Computed values

| Formula | System | Functional | Remark | Result |
|---|---|---|---|---|
| isolated Mo adatom on Co(0001) with 25% Pt in the top layer | - | RPBE | functionals disagree on its spin; the added element's arrangement is assumed | energy change for site exchange with a surface atom -0.341 eV |
| substitutional aluminum on an tantalum site in a-Ta40W35Si25 | averaged over the different sites | PBEsol on r²SCAN geometries | not checked against measurements; a learned potential made the glass; only 2 sites gave a value | substitution energy relative to bulk Al and bulk Ta 0.45 eV |
| the gas-phase dissociative ionization e⁻ + AlMe3(SMe2) → AlMe3⁺ + Me2S + 2 e⁻ | - | r²SCAN-D4//ωB97X-D3(BJ) | not checked against measurements | thermochemical threshold at 0 K 9.42 eV |
| gaseous Rh(OAc)⁺ | doublet, cation of: (acetato)rhodium | ωB97M-V//ωB97X-D3(BJ) | - | E_elec(S = 3/2) − E_elec(S = 1/2) 0.46 eV |
| amorphous In-Ga-Zn-O (In:Ga:Zn = 4:2:3) | O atom (bonded to 2 In, 1 Ga and 1 Zn; 2.33 Å from the defect) at an O vacancy (charge +2; the missing O was bonded to 2 In, 1 Ga and 1 Zn; nearest metals Zn at 2.0 Å, In at 2.2 Å, Ga at 2.3 Å, In at 2.6 Å and Zn at 3.1 Å) | DFT (r2SCAN) | not checked against measurements; a learned potential made the glass; without the cell's charged background, about 0.2 eV higher per unit of positive charge; with the core hole its sign may differ | O 1s binding energy shift in the initial-state approximation, relative to the O mean in the pristine film 0.53 eV; O 1s BE shift (initial state only, same atom, defective minus pristine) 0.27 eV |
| TiCl4 adsorbed on bare amorphous Al2O3 | coverage 0.90 per nm², intact | RPBE-D3//r²SCAN+rVV10 | not checked against measurements; one small patch, and a learned potential made the glass; at best metastable, as a reacted form is lower in r2SCAN+rVV10 | electronic adsorption energy ΔE_ads, exothermic negative -1.96 eV |
| an interstitial O2 molecule in amorphous In-Ga-Zn oxide (In:Ga:Zn = 5:1:3) | at a site beside a void where it rests at charge 0 as a triplet O2 molecule, with O bonded to no metal, and O bonded to no metal, Fermi level at the conduction band minimum, against O2 gas | HSE06 (relaxed in HSE06) | a learned potential made the glass; not checked against measurements, and a related check on crystals missed; without dispersion; one site in one model | formation energy of the defect in the 0 charge state 0.75 eV; formation energy of the defect in the -1 charge state 0.60 eV; formation energy of the defect in the -2 charge state 0.85 eV |
| tricarbonyl(1,3-cyclohexadiene)ruthenium adsorbed on Ru(0001), with a full layer of H in fcc hollows | coverage 0.99 per nm², intact | r²SCAN+rVV10 | - | shortest nonbonded distance from H of the adsorbed species to Ru of the substrate surface 3.01 Å |